DFT results

compound	space group	case	functional	result
wurtzite AlN	P63mc	B on Al's site next to a vacancy of N, charge 0, spin 1/2, about Cs symmetry, nucleus: Al with 4 N at 1.88 to 1.91 Å, 2.87 Å from the atom with the most spin, mean of 2 alike, the lower in isotropic coupling's size of 2 such	HSE	aluminum-27 nuclear quadrupole coupling eQV_zz/h 2.35 MHz; nuclear quadrupole coupling asymmetry η 0.78; integrated spin magnetization in the atom's Voronoi volume 0.014 electrons; atomic s spin population ρs (PAW sphere) 0.002 electrons; PAW-sphere p spin population of the atom 0.004 electrons; Nd↑ − Nd↓ in the atom's PAW sphere 0.002 electrons
α-Al2O3	-	complex of a substitutional carbon impurity at the oxygen site and a substitutional silicon impurity at the aluminum site, charge 0, spin 1/2, about C1 symmetry, nucleus: Al with 5 O at 1.88 to 2.02 Å and 1 C at 1.92 Å, 1.92 Å from the atom with the most spin	PBEsol on HSE06 geometries	aluminum-27 nuclear quadrupole coupling eQV_zz/h -12.6 MHz; integrated spin magnetization in the atom's Voronoi volume 0.014 electrons